Calculated properties

Q: What does r2SCAN+rVV10 give for Ba2TiSnO6 (space group Amm2)?
A: The magnetization M is 0.0 Bohr magnetons per atom.

Task: estimate the PBEsol, Reuss's bound at 300 K result for RbErO2 (space group R-3m).
Answer: BR (300 K, PBEsol) 86 GPa